Calculated properties

According to DD-RSH-CAM, H replacing P (HP) in ordered In0.5Al0.5P (P-4m2) has a closest hydrogen–aluminum distance, charge state +2 of 1.70 Å, a displacement of H from the lattice site in charge state +2 of 0.75 Å, a closest hydrogen–aluminum distance, charge state 0 of 1.87 Å, a displacement of H from the lattice site in charge state 0 of 1.29 Å, a closest hydrogen–aluminum distance, charge state -1 of 1.76 Å and a displacement of H from the lattice site in charge state -1 of 1.19 Å.